{"compound": "single Cu adatom on the Cu_0.75Mo_0.25 surface alloy on Cu(111) (alloyed in the top layer only)", "method": "transition-state theory on r²SCAN+rVV10 with PBEsol's prefactor", "remark": "not checked against measurements; the added element's arrangement is assumed; the prefactor is assumed, and may be tenfold off", "exchange rate per path with a surface atom at 25 °C [s⁻¹]": 910, "exchange rate per path with a surface atom at 100 °C [s⁻¹]": 72000, "exchange rate per path with a surface atom at 250 °C [s⁻¹]": 1e+07, "exchange rate per path with a surface atom at 400 °C [s⁻¹]": 1.6e+08}